Within HSE06 + transition-state theory with a kT/h prefactor, an O vacancy near the interface of amorphous Al2O3 on amorphous InGaZn4O7 (0.2 Å into the amorphous InGaZn4O7 from interface 2, total charge 0, reaction: the O vacancy + H2 → 2 H on its cations) (remark: one path at one site in one model; an end point may not be fully relaxed; the path dips below its end; not checked against measurements) is found to have a log10 k_r (s⁻¹, ZPE-corrected, T = 125 °C) of 4.6 and a log10 k_r (s⁻¹, ZPE-corrected, T = 400 °C) of 8.2.
Within r²SCAN+rVV10 + transition-state theory with a kT/h prefactor, an O-vacancy defect near the SiO2/Si(001) interface, structure 2 (1.4 Å into the Si from interface 1, total charge 0, reaction: Si-Si + H2 → Si-H + H-Si) (remark: one path at one site in one model; may include a change elsewhere in the stack; not checked against measurements) is found to have a log10 k_r (s⁻¹, ZPE-corrected, T = 125 °C) of -8.2 and a log10 k_r (s⁻¹, ZPE-corrected, T = 400 °C) of 0.6.
Within HISS + transition-state theory with a kT/h prefactor, a regular O atom near the interface of amorphous Al2O3 on amorphous InGaZnO4 (2.0 Å into the amorphous Al2O3 from interface 1, total charge +1, reaction: O-H → H on another O, sought towards the channel's middle) (remark: one path at one site in one model; not checked against measurements) is found to have a log10 k_r (s⁻¹, ZPE-corrected, T = 125 °C) of 8.7 and a log10 k_r (s⁻¹, ZPE-corrected, T = 400 °C) of 10.7.
non-defect O atom near the interface of a-In2O3 with an a-HfO2 overlayer (1.6 Å into the amorphous In2O3 from interface 2, total charge +1, reaction: O-H → H on another O, sought towards the channel's middle) was studied in r²SCAN + transition-state theory with a kT/h prefactor (remark: one path at one site in one model; not checked against measurements), where its log10 k_r (s⁻¹, ZPE-corrected, T = 125 °C) equals 7.0 and its log10 k_r (s⁻¹, ZPE-corrected, T = 400 °C) equals 9.6.
Within HSE06 + transition-state theory with a kT/h prefactor, near-interface V_N, Si3N4 on the polar faces of GaN (6.0 Å into the GaN from interface 2, the N face, (000-1), of GaN against Si3N4, total charge +1, reaction: the N vacancy + H2 → 2 H on its cations) (remark: one path at one site in one model; the H2 is bound to the site; not checked against measurements) is found to have a log10 k_r (s⁻¹, ZPE-corrected, T = 125 °C) of -11.0 and a log10 k_r (s⁻¹, ZPE-corrected, T = 400 °C) of -1.0.
O vacancy in the vicinity of the a-InGa3Zn2O8/a-Al2O3 interface (1.2 Å into the amorphous Al2O3 from interface 1, total charge 0, reaction: the O vacancy + H2 → 2 H on its cations) was studied in r²SCAN + transition-state theory with a kT/h prefactor (remark: one path at one site in one model; the products have a lower arrangement; not checked against measurements), where its log10 k_r (s⁻¹, ZPE-corrected, T = 125 °C) equals 2.8 and its log10 k_r (s⁻¹, ZPE-corrected, T = 400 °C) equals 7.2.
Within r²SCAN+rVV10 + transition-state theory with a kT/h prefactor, a regular Si-O bond near the interface of SiO2 on the polar faces of 4H-SiC (0.1 Å into the amorphous SiO2 from interface 1, the Si face, (0001), of 4H-SiC against SiO2, total charge 0, reaction: Si-O + H2 → Si-H + H-O) (remark: one path at one site in one model; not checked against measurements) is found to have a log10 k_r (s⁻¹, ZPE-corrected, T = 125 °C) of 4.8 and a log10 k_r (s⁻¹, ZPE-corrected, T = 400 °C) of 8.3.
Within HISS + transition-state theory with a kT/h prefactor, a Ga DB backed by three N atoms near the interface of Si3N4 with the polar faces of Al0.25Ga0.75N (0.6 Å into the Al0.25Ga0.75N from interface 1, the metal face, (0001), of Al0.25Ga0.75N against Si3N4, total charge 0, reaction: Ga• + H2O → Ga-OH + H) (remark: one path at one site in one model; the bonds that change differ from those named; a higher saddle may be missing; the products have a lower arrangement; not checked against measurements) is found to have a log10 k_r (s⁻¹, ZPE-corrected, T = 125 °C) of 3.3 and a log10 k_r (s⁻¹, ZPE-corrected, T = 400 °C) of 7.5.
Within r²SCAN + transition-state theory with a kT/h prefactor, Si• with Ge, O and Si back bonds near the interface of HfO2/SiO2 on Si0.75Ge0.25(001) coherently strained to Si (0.6 Å into the Si0.75Ge0.25 from interface 1, the upper (001) face of Si0.75Ge0.25 against SiO2, total charge 0, reaction: Si-H → bare Si + H on a nearby anion) (remark: one path at one site in one model; the products have a lower arrangement; the same calculation in HSE06 missed its lab check) is found to have a log10 k_r (s⁻¹, ZPE-corrected, T = 125 °C) of 11.0 and a log10 k_r (s⁻¹, ZPE-corrected, T = 400 °C) of 12.0.
a missing O atom near the interface of noncrystalline Al2O3 with the β-Ga2O3(-201) surface (5.0 Å into the amorphous Al2O3 from interface 1, total charge +1, reaction: H in the O vacancy → the vacancy + H on a nearby anion) was studied in r²SCAN + transition-state theory with a kT/h prefactor (remark: one path at one site in one model; not checked against measurements), where its log10 k_r (s⁻¹, ZPE-corrected, T = 125 °C) equals 8.4 and its log10 k_r (s⁻¹, ZPE-corrected, T = 400 °C) equals 10.5.
a Si dangling bond (backed by three O) near the interface of SiO2 on Si0.75Ge0.25(110) strained to Si (4.3 Å into the amorphous SiO2 from interface 2, total charge 0, reaction: Si• + NH3 → Si-NH2 + H) was studied in HSE06 + transition-state theory with a kT/h prefactor (remark: one path at one site in one model; the bonds that change differ from those named; an end point may not be fully relaxed; the products have a lower arrangement; not checked against measurements), where its log10 k_r (s⁻¹, ZPE-corrected, T = 125 °C) equals 7.8 and its log10 k_r (s⁻¹, ZPE-corrected, T = 400 °C) equals 10.1.
an O vacancy near the interface of HfO2/SiO2 on the (001) surface of Si (0.7 Å into the amorphous SiO2 from interface 1, the upper (001) face of Si against SiO2, total charge 0, reaction: Si-Si + HF → Si-F + H-Si) was studied in r²SCAN+rVV10 + transition-state theory with a kT/h prefactor (remark: one path at one site in one model; an end point may not be fully relaxed; not checked against measurements), where its log10 k_r (s⁻¹, ZPE-corrected, T = 125 °C) equals -20.7 and its log10 k_r (s⁻¹, ZPE-corrected, T = 400 °C) equals -6.7.
a regular In-O bond near the amorphous Al2O3/bixbyite In2O3(001) interface (0.3 Å into the amorphous Al2O3 from interface 1, total charge 0, reaction: In-O + H2 → In-H + H-O) was studied in r²SCAN+rVV10 + transition-state theory with a kT/h prefactor (remark: one path at one site in one model; the bonds that change differ from those named; the products have a lower arrangement; not checked against measurements), where its log10 k_r (s⁻¹, ZPE-corrected, T = 125 °C) equals 5.9 and its log10 k_r (s⁻¹, ZPE-corrected, T = 400 °C) equals 9.0.